Computed values

[HSE06+D3] Hf₃PtSe₈ (P1, #1), -2% biaxial strain in the (001) plane: calculated minimum direct band gap = 1.070 eV, elastic strain energy = 4.458 meV/atom, mean in-plane normal stress in the tension-positive convention = -1.467 GPa
[SCAN+rVV10] Hf₃InO (Cmcm, #63), +3% biaxial strain in the (001) plane: N(E) within ~0.2 eV of E_F = 0.501 states/eV per atom
[DFT (PBEsol)] TaTi₃Al₈ (Cm, #8): formation enthalpy = -0.39 eV per atom
[PET-OMat-S (machine-learned potential)] NaWF6 (Fm-3m): lowest zone-center optical phonon frequency (negative if imaginary) = 23.26 cm^-1
[PBEsol+DMFT] AgNiI₄ (C2, #5), +1.5% shear strain between [010] and [100]: calculated band gap E_g = 0.00 eV
[SevenNet-0 (machine-learned potential)] Pb₂Sn₂S₃Te (Cm, #8): formation enthalpy = -0.44 eV per atom
[LAK] Al4CO4 (Cmc21), +1% biaxial strain in the (001) plane: effective mass of electrons = 0.39 m₀
[DFT (r2SCAN)] CaCu₄In (F4̄3m, #216): cell volume per atom = 15.5 Å³/atom
[SevenNet-0 (machine-learned potential)] TiRuPtAl (I4̄m2, #119) (remark: doubtful: it relaxed to a cell whose proportions differ from the given one's by over 8%): formation enthalpy = -0.95 eV per atom
[HSEsol] Nb3MnSi2Sn2 (P-6m2): magnetic moment per atom = 0.31 μB/atom
[PBEsol+D3(BJ)] CClN (Pmmn, #59), at 1.5 GPa: effective mass of electrons = 0.79 m₀
[hybrid DFT (HSE06)] K₂NaGeOF₅ (I4mm, #107), +1.5% biaxial strain in the (110) plane: calculated minimum direct band gap = 5.300 eV, hole effective mass (harmonic mean over directions) = 3.028 m₀, elastic strain energy = 1.005 meV/atom, mean in-plane normal stress in the tension-positive convention = 1.086 GPa
[PET-OMat-S (machine-learned potential)] Hf₂TaW₆ (C2/m, #12): G_Hill = 72.67 GPa, isotropic Young's modulus in the Voigt–Reuss–Hill (VRH) scheme = 196.2 GPa, isotropic Poisson ratio (VRH) = 0.350, longitudinal wave speed c_L in a polycrystal = 4.245 km s⁻¹, transverse sound velocity v_t of the polycrystalline aggregate = 2.038 km s⁻¹, θ_D from elastic constants = 263.7 K
[DFT (LDA)] Sc3BiO (Pm-3m): formation enthalpy = -1.62 eV per atom
[DFT (PBEsol)] CuAgAl₂Te₄ (P1, #1), +1% biaxial strain in the (001) plane (remark: doubtful: the gap is so narrow that the bands may be crossed or inverted): calculated minimum direct band gap = 0.086 eV
[hybrid DFT (HSE06)] RhCuF₆ (C2/m, #12), C2/m order with 33% unlike pairs: maximum local spin moment = 1.290 μB
[PET-OMat-S (machine-learned potential)] SrNi₂O₆ (P3̄1m, #162), on the lattice of SrPt2O6: G_Hill = 25.88 GPa, isotropic Young's modulus in the Voigt–Reuss–Hill (VRH) scheme = 62.74 GPa, C11 = 63.22 GPa, C12 = 25.58 GPa, C13 = 20.59 GPa, C33 = 67.12 GPa
[MACE-MPA-0+D3(BJ) (machine-learned potential)] Au2ZnSiSe4 (Pmn21), -3% uniaxial strain along [001]: elastic strain energy = 3.569 meV/atom, σ_uniaxial (tensile > 0) = -1.712 GPa
[MACE-MPA-0 (machine-learned potential)] LuHO₂ (P2₁/m, #11): cell volume per atom = 10.4 Å³/atom
[MACE-MPA-0 (machine-learned potential)] Ni3Ge4 (C2/m): cell volume per atom = 14.5 Å³/atom
[EAM (force field)] CoPt₄ (I4/mmm, #139): cell volume per atom = 14.2 Å³/atom
[DFT (PBEsol)] TiMnFePt (Pmmm, #47): lowest zone-center optical phonon frequency (negative if imaginary) = 146.8 cm^-1
[PET-MAD-S 1.6 (machine-learned potential)] RaAs₂O₆ (P3̄1m, #162): lowest zone-center optical phonon frequency (negative if imaginary) = 88.30 cm^-1
[DFT (LDA)] HgHF (P4/nmm, #129): N(E) within ~0.2 eV of E_F = 0.183 states/eV per atom